Computed values

According to DFT-PBEsol, Hf2CrMn3 [R-3m, rhombohedral] has a N(E) within ~0.4 eV of EF of 1.018 states/eV per atom, a degree of spin polarisation around EF of 21.19 % and a maximum atom-resolved spin moment of 0.876 Bohr magnetons. According to HSE03, the point defect Pd_Al⁰ in Pd9Al2Bi [P4/mmm, tetragonal] (cell size N_atoms = 48) has a N(E) within ~0.4 eV of EF of 0.473 states/eV per atom. According to DFT-r2SCAN, NbW6Mo5 [Immm, orthorhombic] has a N(E) within ~0.4 eV of EF of 0.451 states/eV per atom. According to DFT-r2SCAN, Ni substituting for Cu in NaCu3V4O12 [Im-3] (1 in 6) has a N(E) within ~0.4 eV of EF of 0.267 states/eV per atom, a degree of spin polarisation around EF of 81.64 %, a net spin magnetic moment per cell of 3 Bohr magnetons and a maximum atom-resolved spin moment of 1.493 Bohr magnetons. According to rMS-RPBEl, Hf2ZrNb2S10 [P3m1, trigonal] has a N(E) within ~0.4 eV of EF of 0.309 states/eV per atom. According to mBEEF, Ru2Al11Pb [P1, triclinic] (distant pair) (remark: doubtful: the average over energy may be far from the value at the Fermi level itself, and can even change the other way) has a N(E) within ~0.4 eV of EF of 0.295 states/eV per atom. At the HSEsol level, V substituting for Ge in Hf3Ge2 [P4/mbm] (1 in 12) shows a N(E) within ~0.4 eV of EF of 0.463 states/eV per atom. At the r2SCAN+rVV10 level, the point defect V_Co⁰ in ZrCo3Si2 [P6/mmm, hexagonal] (cell size N_atoms = 36) shows a N(E) within ~0.4 eV of EF of 0.609 states/eV per atom. According to vdW-DF-cx, Zr5Pt [Cmmm, orthorhombic] has a N(E) within ~0.4 eV of EF of 1.153 states/eV per atom. At the SOGGA11 level, Ti3Ta2NbRu6 [P-3m1, trigonal] shows a N(E) within ~0.4 eV of EF of 1.101 states/eV per atom. At the r2SCAN+SOC level, IrCoGe4 [P4/mmm, tetragonal] shows a N(E) within ~0.4 eV of EF of 0.412 states/eV per atom. At the DFT-PBEsol level, the point defect Zn_Pd in YPdAs2 [C2/m, monoclinic] (1-in-8 replacement) shows a N(E) within ~0.4 eV of EF of 0.569 states/eV per atom. According to DFT (LDA), YCd3 [Immm, orthorhombic] has a N(E) within ~0.4 eV of EF of 0.336 states/eV per atom. At the DFT (LDA) level, a neutral Ga-on-Al antisite (next to 4 Al and 8 Cu) in Cu7GaAl4 [P-1] (24-atom cell) shows a N(E) within ~0.4 eV of EF of 0.231 states/eV per atom. According to DFT (LDA), the point defect Co_Al⁰ in CoAlSi [F-43m, cubic] (cell size N_atoms = 24) has a N(E) within ~0.4 eV of EF of 0.607 states/eV per atom. At the DFT-PBEsol level, Ti4Ge2SnPb [P2/m, monoclinic] shows a N(E) within ~0.4 eV of EF of 0.681 states/eV per atom. At the DFT-r2SCAN level, the point defect Hg_Ga in Y2Zn4GaAl3 [P-4m2, tetragonal] (1-in-4 replacement) shows a N(E) within ~0.4 eV of EF of 0.251 states/eV per atom. At the optB88-vdW level, the point defect As_S in V2CS2 [R-3m, rhombohedral] (1-in-14 replacement) shows a N(E) within ~0.4 eV of EF of 0.388 states/eV per atom. At the r2SCAN-L level, the point defect Ti_Rh⁰ (site 2 of 3) in ScTi4Rh5 [P4/mmm, tetragonal] (cell size N_atoms = 40) shows a N(E) within ~0.4 eV of EF of 0.989 states/eV per atom. At the DFT (LDA) level, the point defect Ru_Rh in Sr5RhAg2 [P-1, triclinic] (1-in-4 replacement) shows a N(E) within ~0.4 eV of EF of 0.644 states/eV per atom. At the rVV10 level, the point defect Cl_i⁰ in beta-TcCl3 (cell size N_atoms = 32) shows a N(E) within ~0.4 eV of EF of 0.718 states/eV per atom. According to DFT-r2SCAN, the point defect Al_Ga in La3Ga [P63/mmc, hexagonal] (1-in-6 replacement) has a N(E) within ~0.4 eV of EF of 0.995 states/eV per atom. According to DFT-HSE06, the point defect V_Ni⁰ (next to 8 Co, 2 Cu and 2 Ni) in Co6Ni3Cu [Amm2, orthorhombic] (cell size N_atoms = 30) has a N(E) within ~0.4 eV of EF of 0.286 states/eV per atom, a degree of spin polarisation around EF of -26.33 %, a net spin magnetic moment per cell of 42.03 Bohr magnetons and a maximum atom-resolved spin moment of 2.191 Bohr magnetons. At the DFT (LDA) level, a neutral Co vacancy (4-fold site) in Zr4Co7Ge6 [Im-3m] (34-atom cell) shows a N(E) within ~0.4 eV of EF of 0.609 states/eV per atom. According to HSEsol, the point defect Ge_Cu⁰ (5-fold site) in Ca2Cu3ZnGe4 [P-4m2, tetragonal] (cell size N_atoms = 30) has a N(E) within ~0.4 eV of EF of 0.254 states/eV per atom. At the r2SCAN+SOC level, the point defect Hf_Sc (8-fold site) in Sc4PtZn2Ga [R-3m, rhombohedral] (1-in-16 replacement) shows a N(E) within ~0.4 eV of EF of 0.499 states/eV per atom. According to DFT-HSE06, NbW2Mo [Fm-3m, cubic] has a N(E) within ~0.4 eV of EF of 0.347 states/eV per atom, an isotropic shear modulus μ (Hill approximation) of 122.6 GPa, a VRH-averaged elastic modulus E of 321.2 GPa, a C11 of 497.9 GPa, a C12 of 174.5 GPa and a C44 of 101.7 GPa. According to DFT-r2SCAN, the point defect Au_Cu⁰ (next to 1 Au, 1 Cu and 6 Sn) in AuCu3Sn2Bi2 [P3m1, trigonal] (cell size N_atoms = 32) has a N(E) within ~0.4 eV of EF of 0.399 states/eV per atom. According to DFT-PBEsol, the point defect Mg_Fe in ferrite (Fe) (1-in-32 replacement) has a N(E) within ~0.4 eV of EF of 0.953 states/eV per atom, a degree of spin polarisation around EF of 31.67 %, a net spin magnetic moment per cell of 63.92 Bohr magnetons and a maximum atom-resolved spin moment of 2.179 Bohr magnetons. According to r2SCAN+rVV10, P substituting for N in Ba2RhAgN [P4/mmm] (1 in 6) has a N(E) within ~0.4 eV of EF of 0.391 states/eV per atom. At the DFT (LDA) level, a neutral Al-on-Cu antisite in Cu2ZnAlTe4 [I-42m] (32-atom cell) shows a N(E) within ~0.4 eV of EF of 0.301 states/eV per atom. At the r2SCAN+rVV10 level, Hf5TaRu6 [Immm, orthorhombic] shows a N(E) within ~0.4 eV of EF of 0.423 states/eV per atom.